DFT results

Formula; Case; Theory; Remark; Result
amorphous In-Zn oxide (In:Zn = 1:1); "In atom (bonded to 5 O; 3.49 Å from the defect) at an O vacancy holding one H (charge +1; as H on metal; the missing O was bonded to 3 In and 1 Zn; nearest metals In at 2.0 Å, In at 2.3 Å, In at 2.5 Å, Zn at 2.6 Å and Zn at 2.6 Å)"; LAK on r²SCAN geometries; "such values missed their lab check, which had only other elements; a learned potential made the glass"; quadrupole coupling C_Q of ¹¹⁵In -161 MHz
In-Ga-Zn oxide (amorphous, 1:1:4 metal atomic ratio); "In atom (bonded to 4 O; to 5 O without the defect; 1.59 Å from the defect) at an O vacancy holding one H (charge -1; as H on metal; the missing O was bonded to 1 In, 1 Ga and 2 Zn; nearest metals Zn at 1.6 Å, In at 1.6 Å, Zn at 2.1 Å, Zn at 2.4 Å and Ga at 2.9 Å)"; DFT-r2SCAN; "such values missed their lab check, which had only other elements; a learned potential made the glass; it may ionize in a larger cell; metals trap two of the electrons, and in HSE06 such forms are almost never as stable as charge +1; the sign means little, as η is near 1"; "quadrupole coupling C_Q of ¹¹⁵In -206 MHz; field-gradient asymmetry η 0.98"
In-Ga-Zn oxide (amorphous, 4:2:3 metal atomic ratio); In atom (bonded to 5 O at 2.03 to 2.25 Å), melt-quench model no. 6, without defects; HSE06 on r²SCAN geometries; "such values missed their lab check, which had only other elements; a learned potential made the glass"; quadrupole coupling C_Q of ¹¹⁵In -232 MHz
a-InGaZnO4 (low density, 4.75 g/cc); "In atom (bonded to 6 O; 2.02 Å from the defect) at an O vacancy (charge +2; the missing O was bonded to 1 In and 3 Zn; nearest metals In at 2.0 Å, Zn at 2.0 Å, Zn at 2.3 Å, Zn at 3.1 Å and Zn at 3.2 Å)"; HSE06 on r²SCAN geometries; "such values missed their lab check, which had only other elements; a learned potential made the glass"; quadrupole coupling C_Q of ¹¹⁵In 225 MHz
In-Ga-Zn oxide (amorphous, 3:1:2 metal atomic ratio); In atom (bonded to 7 O at 2.06 to 2.45 Å), melt-quench model no. 1, without defects; LAK on r²SCAN geometries; "such values missed their lab check, which had only other elements; a learned potential made the glass"; quadrupole coupling C_Q of ¹¹⁵In -285 MHz
a-In-Ga-O (cation ratio In:Ga = 1:1); "In atom (bonded to 6 O; 3.98 Å from the defect) at an O vacancy (charge +2; the missing O was bonded to 2 In and 1 Ga; nearest metals In at 2.1 Å, Ga at 2.5 Å, In at 2.6 Å, In at 3.2 Å and In at 3.3 Å)"; LAK on r²SCAN geometries; "such values missed their lab check, which had only other elements; a learned potential made the glass; includes a lasting rearrangement of the glass"; quadrupole coupling C_Q of ¹¹⁵In 108 MHz
In-Ga-Zn oxide (amorphous, 2:1:1 metal atomic ratio); "In atom (bonded to 5 O; to 6 O without the defect; 3.67 Å from the defect) at interstitial H (charge -1; as H on metal; nearest metals Zn at 1.6 Å, In at 1.8 Å, In at 3.2 Å, In at 3.4 Å and Ga at 3.5 Å)"; DFT-r2SCAN; "such values missed their lab check, which had only other elements; a learned potential made the glass; usually not the lowest form at this charge; includes a lasting rearrangement of the glass"; "quadrupole coupling C_Q of ¹¹⁵In 355 MHz; field-gradient asymmetry η 0.54"
amorphous In-Ga-Zn oxide (In:Ga:Zn = 3:2:1); "In atom (bonded to 6 O; 2.29 Å from the defect) at an O vacancy holding one H (charge -1; as H on metal; the missing O was bonded to 2 In and 2 Ga; nearest metals In at 2.0 Å, In at 2.3 Å, Ga at 2.3 Å, Ga at 2.3 Å and In at 2.9 Å)"; HSE06 on r²SCAN geometries; "such values missed their lab check, which had only other elements; a learned potential made the glass; it may ionize in a larger cell; metals trap two of the electrons, and in HSE06 such forms are almost never as stable as charge +1"; quadrupole coupling C_Q of ¹¹⁵In 157 MHz
In-Ga-Zn oxide (amorphous, 3:1:1 metal atomic ratio); "In atom (bonded to 6 O; 4.00 Å from the defect) at an O vacancy holding two H (charge 0; as two H on metals; the missing O was bonded to 2 In and 2 Zn; nearest metals Zn at 1.9 Å, In at 2.2 Å, Zn at 2.5 Å, In at 2.5 Å and Zn at 3.0 Å)"; HSE06 on r²SCAN geometries; "such values missed their lab check, which had only other elements; a learned potential made the glass"; quadrupole coupling C_Q of ¹¹⁵In 152 MHz
In-Ga-Zn oxide (amorphous, 5:1:6 metal atomic ratio); "In atom (bonded to 6 O; 3.64 Å from the defect) at interstitial H (charge +1; as a hydroxyl; nearest metals Zn at 2.4 Å, Zn at 2.6 Å, In at 2.7 Å, In at 2.9 Å and Zn at 3.0 Å)"; DFT-r2SCAN; "such values missed their lab check, which had only other elements; a learned potential made the glass"; "quadrupole coupling C_Q of ¹¹⁵In 132 MHz; field-gradient asymmetry η 0.33"
In-Ga-Zn oxide (amorphous, 10:1:1 metal atomic ratio); In atom (bonded to 6 O at 2.17 to 2.45 Å), melt-quench model no. 4, without defects; DFT-r2SCAN; "such values missed their lab check, which had only other elements; a learned potential made the glass"; "quadrupole coupling C_Q of ¹¹⁵In -141 MHz; field-gradient asymmetry η 0.74"
In-Ga-Zn oxide (amorphous, 4:1:1 metal atomic ratio); "In atom (bonded to 5 O; to 6 O without the defect; 2.67 Å from the defect) at an O vacancy (charge +2; the missing O was bonded to 3 In and 1 Ga; nearest metals In at 2.2 Å, Ga at 2.2 Å, In at 2.4 Å, In at 2.7 Å and Zn at 3.0 Å)"; DFT-r2SCAN; "such values missed their lab check, which had only other elements; a learned potential made the glass; includes a lasting rearrangement of the glass"; "quadrupole coupling C_Q of ¹¹⁵In -217 MHz; field-gradient asymmetry η 0.30"